{"compound": "As8Se9", "space_group": "R-3m", "method": "r2SCAN+rVV10", "n(As 4s) per atom summed over filled states": 1.9, "mean energy of the filled arsenic 4s states measured from the Fermi level [eV]": -11.02, "n(As 4p) per atom summed over filled states": 2.8, "n(Se 4p) per atom summed over filled states": 4.3, "mean energy of the filled selenium 4p states measured from the Fermi level [eV]": -3.68}
{"compound": "Ca2PdZn3Ga4", "space_group": "P-4m2", "method": "r2SCAN", "n(Pd 4d) per atom summed over filled states": 9.4, "mean energy of the filled palladium 4d states measured from the Fermi level [eV]": -3.34, "n(Zn 3d) per atom summed over filled states": 9.9, "mean energy of the filled zinc 3d states measured from the Fermi level [eV]": -7.63, "n(Ga 4s) per atom summed over filled states": 1.4, "mean energy of the filled gallium 4s states measured from the Fermi level [eV]": -6.41}
{"compound": "HgB4O7", "space_group": "Pmn21", "method": "r2SCAN", "electron effective mass along [010] [m_e]": 0.69, "conduction-band effective mass along a [m_e]": 0.76, "effective electron mass in the c direction [m_e]": 0.85}
{"compound": "Sc2Ru2C3", "space_group": "C2/m", "system": "99Ru nuclear gamma resonance (NGR) spectrum", "method": "r2SCAN", "Ru IS vs. Ru metal [mm/s]": -0.07, "nuclear quadrupole coupling constant of ruthenium [mm/s]": -0.44, "Vzz at the Ru nucleus [×10²¹ V/m²]": -5.74, "quadrupole asymmetry parameter for ruthenium": 0.87}
{"compound": "GeBr3Cl", "space_group": "Pmn21", "method": "r2SCAN+rVV10", "conduction-band effective mass along a [m_e]": 1.0, "effective electron mass in the c direction [m_e]": 3.4, "electron effective mass along [010] [m_e]": 13}
{"compound": "Y2IrZn", "space_group": "Fm-3m", "method": "r2SCAN", "E_form [eV/atom]": -0.7}
{"compound": "FrTl(SeO4)2", "space_group": "R-3", "method": "r2SCAN", "effective mass of holes in the a–b plane [m_e]": 6.2, "mh* along c [m_e]": 4.9}
{"compound": "TlPd3O4", "space_group": "Fm-3m", "method": "r2SCAN shifted to the HSE06 gap with spin–orbit coupling", "linear absorption coefficient (direct transitions, 589 nm) [per μm]": 0.00, "ideal solar cell efficiency for a 0.5 μm thick absorber with direct absorption only [%]": 14.7}
{"compound": "MgFeF5", "space_group": "P21/c", "method": "r2SCAN+U", "average volume per atom [Å^3/atom]": 12}
{"compound": "Ba2YCr3O8", "space_group": "P4/mmm", "method": "r2SCAN+U", "mean atoms-in-molecules (AIM) charge on Ba [e]": 1.55, "mean atoms-in-molecules (AIM) charge on Y [e]": 2.23, "mean atoms-in-molecules (AIM) charge on Cr [e]": 1.80, "mean atoms-in-molecules (AIM) charge on O [e]": -1.34}
{"compound": "Mn7ZnN2", "space_group": "P4/mmm", "method": "r2SCAN", "Bader volume averaged over Mn sites [Å³]": 12.2, "Bader volume averaged over Zn sites [Å³]": 17.3, "Bader volume averaged over N sites [Å³]": 9.4}
{"compound": "Mg4IrCu2", "space_group": "R-3m", "method": "r2SCAN", "Ir 5d partial density of states at the Fermi level per eV per Ir atom": 0.48, "Cu 3d partial density of states at the Fermi level per eV per Cu atom": 0.047}
{"compound": "YPt8Sb2", "space_group": "C2/m", "system": "121Sb nuclear gamma resonance (NGR) spectrum", "method": "r2SCAN", "Sb isomer shift relative to InSb [mm/s]": 2.36, "nuclear quadrupole coupling constant of antimony [mm/s]": 2.06, "Vzz at the Sb nucleus [×10²¹ V/m²]": -4.69, "quadrupole asymmetry parameter for antimony": 0.11}
{"compound": "CrOF", "space_group": "P21/m", "method": "r2SCAN+U shifted to the HSE06 gap", "lowest photon energy with direct absorption coefficient α_dir ≥ 1 μm⁻¹ [eV]": 3.60, "calculated absorption onset relative to the band gap [eV]": 0.12, "lowest photon energy with direct absorption coefficient α_dir ≥ 10 μm⁻¹ [eV]": 4.28, "linear absorption coefficient (direct transitions, 589 nm) [per μm]": 0.00, "ideal solar cell efficiency for a 0.5 μm thick absorber with direct absorption only [%]": 0.9}
{"compound": "Gd4TiO4Se4", "space_group": "C2/m", "method": "r2SCAN", "pressure derivative of the band gap [meV/GPa]": 10.8, "calculated ∂Eg/∂(ln V) [eV]": -0.83, "logarithmic derivative of the magnetic moment with respect to volume": 0.01, "bulk modulus under hydrostatic loading [GPa]": 77.2}
{"compound": "Y2Pd4ZnGe3", "space_group": "P-4m2", "method": "r2SCAN", "ε′(633 nm)": -4.1, "imaginary permittivity ε″ at 633 nm": 12}
{"compound": "MnPaO3", "space_group": "R-3c", "method": "r2SCAN+U", "magnetisation μ0M [T]": 0.63, "spin polarization at the Fermi level [%]": -90}
{"compound": "SrIn4", "space_group": "I4/mmm", "method": "r2SCAN", "N(EF) [per eV per atom]": 0.18}
{"compound": "Sc2TiCo2", "space_group": "C2/c", "method": "r2SCAN", "average volume per atom [Å^3/atom]": 16}
{"compound": "BaPd8O16", "space_group": "Pc", "method": "r2SCAN", "average volume per atom [Å^3/atom]": 12}
{"compound": "Hf5Co4Zn", "space_group": "P4/mmm", "method": "r2SCAN", "magnitude of the Co spin magnetic moment with spin-orbit coupling [μ_B]": 1.47}
{"compound": "KCuPaTe3", "space_group": "Cmcm", "method": "r2SCAN+rVV10", "electron DOS effective mass [m_e]": 7.9, "NC (300 K) [cm⁻³]": 5.6e+20, "CB1–CB2 separation within the CBM spin channel [eV]": 0.00, "hole DOS effective mass [m_e]": 23, "effective density of states in the valence band at 300 K [cm⁻³]": 2.8e+21, "valence-band separation Ev1 − Ev2 within the VBM spin channel [eV]": 0.00}
{"compound": "Tl5PaTe5", "space_group": "C2/m", "method": "r2SCAN+rVV10", "mean atoms-in-molecules (AIM) charge on Tl [e]": 0.43, "mean atoms-in-molecules (AIM) charge on Pa [e]": 1.87, "mean atoms-in-molecules (AIM) charge on Te [e]": -0.81}
{"compound": "CuCl2·2H2O", "space_group": "Pmna", "method": "r2SCAN+rVV10", "effective mass of holes in the b direction [m_e]": 1.9, "hole eff. mass (a direction) [m_e]": 4.1, "mh* along c [m_e]": 5.8}